Computed values

the gas-phase dissociation Si(O)MeF → SiOF + CH3 | CCSD(T)//ωB97X-D3(BJ) (remark: not checked against measurements) | D_0 3.77 eV
gas-phase bond fission of PO₂F yielding POF + O | CCSD(T)//ωB97X-D3(BJ) (remark: not checked against measurements) | D_0 4.66 eV
gas-phase dissociation ZnMe(hfac) → Zn(hfac) + CH3, hfac: hexafluoroacetylacetonato | r2SCAN-D4//ωB97X-D3(BJ) (remark: not checked against measurements) | D_0 2.95 eV
the gas-phase dissociation SiH2(NHtBu) → SiH2 + NHtBu | B2GP-PLYP-D3(BJ)//ωB97X-D3(BJ) (remark: not checked against measurements) | D_0 3.30 eV
gas-phase bond fission of ReOF yielding ReO + F | r2SCAN-D4//ωB97X-D3(BJ) (remark: not checked against measurements; a ground state's spin is unsure; lacks the spin-orbit correction) | D_0 6.13 eV
gas-phase bond fission of HfF₄(OH₂) yielding HfF₃(OH₂) + F | ωB97M-V//ωB97X-D3(BJ) (remark: not checked against measurements) | D_0 7.00 eV
cleavage of the SF₅–CF₃ bond in gas-phase CF₃SF₅, parent molecule: trifluoromethylsulfur pentafluoride | ωB97M-V//ωB97X-D3(BJ) (remark: not checked against measurements) | D_0 2.81 eV
unimolecular gas-phase decomposition of Ni(CO) to Ni + CO | B2GP-PLYP-D3(BJ)//ωB97X-D3(BJ) (remark: not checked against measurements; the double hybrid and the other functionals disagree) | D_0 2.81 eV
the gas-phase dissociation GaMe2Br → GaMe2 + Br | PBE0-D3(BJ)//ωB97X-D3(BJ) (remark: not checked against measurements) | D_0 4.10 eV
gas-phase bond fission of Ga(O)H yielding GaH + O | CCSD(T)//ωB97X-D3(BJ) (remark: not checked against measurements) | D_0 4.41 eV
gas-phase bond fission of CuCl(N₂) yielding Cu(N₂) + Cl | PBE0-D3(BJ)//ωB97X-D3(BJ) (remark: not checked against measurements; a ligand is only loosely held, with no true bond) | D_0 4.71 eV
gas-phase bond fission of GaH₂Cl yielding GaH₂ + Cl | CCSD(T)//ωB97X-D3(BJ) (remark: not checked against measurements) | D_0 4.56 eV
unimolecular gas-phase decomposition of Te(SH) to Te + SH | ωB97M-V//ωB97X-D3(BJ) (remark: not checked against measurements) | D_0 2.27 eV
gas-phase bond fission of C₂F₅Cl yielding CF₃CFCl + F, parent molecule: chloropentafluoroethane | B2GP-PLYP-D3(BJ)//ωB97X-D3(BJ) (remark: not checked against measurements) | D_0 4.85 eV
cleavage of the GeCl₂–NH₂ bond in gas-phase GeCl₂(NH₂) | ωB97M-V//ωB97X-D3(BJ) (remark: not checked against measurements) | D_0 1.57 eV
gas-phase bond fission of LaOCl yielding LaCl + O | B2GP-PLYP-D3(BJ)//ωB97X-D3(BJ) (remark: not checked against measurements; a ground state's spin is unsure) | D_0 7.57 eV